Calculated properties

SnZnY in P6₃/mmc, calcium replacing yttrium (next to 6 Zn), 1 of 12 replaced by DFT-r2SCAN (remark: doubtful) => substitutional energy 0.5 eV
CrPd2Au in P4/mmm, Ni substituting for Cr, 1 in 8 by MACE-MPA-0 (machine-learned potential) => substitutional energy 0.5 eV
Ba3Ru2NiO9 in P-3m1, Re substituting for Ru, 1 in 4 by DFT-PBEsol (remark: not the ground state) => substitutional energy -3.2 eV
Ti₄C₃O in Cmmm, boron replacing carbon (site 2 of 2), 1 of 12 replaced by DFT-PBEsol => substitutional energy 0.8 eV
SnSr₂Se₄ in Ama2, bismuth replacing selenium (4-fold site), 1 of 16 replaced by r2SCAN+D3(BJ)-ATM => substitutional energy 2.8 eV
Mg3CdZn2Te6 in P1, Sb substituting for Te (site 5 of 6), 1 in 24 by DFT-HSE06 => substitutional energy 2.3 eV
Hf2IrSi2 in C2/m, Bi substituting for Si, 1 in 12 by optB88-vdW (remark: doubtful: it includes the strain energy of another functional's geometry) => substitutional energy 4.2 eV
In₂CuAsSe₂ in I4̄m2, bromine replacing selenium, 1 of 10 replaced by DFT-HSE06 (remark: doubtful: it includes the strain energy of another functional's geometry) => substitutional energy 0.9 eV
SnNb₃S₆ in P6₃22, vanadium replacing niobium (site 2 of 2), 1 of 12 replaced by DFT-HSE06 => substitutional energy 0.9 eV
VZn7 in Fm-3m, Hf substituting for V, 1 in 4 by AM05 (remark: doubtful: it includes the strain energy of another functional's geometry) => substitutional energy 0.1 eV
GaAl3P2As2 in Cmm2, Sn substituting for Ga, 1 in 4 by DFT (LDA) (remark: doubtful: it includes the strain energy of another functional's geometry) => substitutional energy 1.4 eV
Zr3Au2Al in Fd-3m, Zn substituting for Au, 1 in 8 by vdW-DF2 (remark: doubtful: it includes the strain energy of another functional's geometry) => substitutional energy 0.3 eV
Ir₃Ru in P6₃/mmc, manganese replacing ruthenium, 1 of 6 replaced by SevenNet-l3i5 (machine-learned potential) => substitutional energy -0.5 eV
C40 NbGe₂, tungsten replacing niobium, 1 of 9 replaced by OFR2 (remark: doubtful: it includes the strain energy of another functional's geometry) => substitutional energy 1.4 eV
Sc₅GeS₅ in C2/m, selenium replacing sulfur (site 2 of 3), 1 of 20 replaced by BEEF-vdW (remark: doubtful: it includes the strain energy of another functional's geometry) => substitutional energy 0.6 eV
ScHfIrRh in F-43m, Ag substituting for Rh, 1 in 8 by r2SCAN+rVV10 => substitutional energy 1.7 eV